HSE06 gives an orthorhombic Au2 Se4 Si1 Sr1(001) slab in I222 (terminated by 2 Se, with SrAu2Si beneath, from the bulk band edges) an ionisation energy of 5.61 eV.